{"compound": "S₈Sn₂TaZr", "space_group": "P2/m, monoclinic", "system": "substitutional In impurity at the Sn site (site 2 of 2), 1/4 substitution", "method": "r2SCAN+D3(BJ)", "substitution energy [eV]": 0.08}
{"compound": "Ag₄Al₅", "space_group": "C2/m, monoclinic", "system": "substitutional Pd impurity at the Ag site (next to 5 Ag and 7 Al), 1/12 substitution", "method": "PBEsol", "remark": "doubtful", "substitution energy [eV]": -1.61}
{"compound": "In6NPSb4", "space_group": "Pmm2", "system": "Sn substituting for Sb (site 1 of 2), 1 in 8", "method": "r2SCAN", "substitution energy [eV]": 0.79}
{"compound": "C₅Ta₂Ti₃", "space_group": "R3̄m, rhombohedral", "system": "substitutional N impurity at the C site (next to 6 Ti), 1/20 substitution", "method": "r2SCAN+SOC", "remark": "doubtful: it includes the strain energy of another functional's geometry", "substitution energy [eV]": -1.94}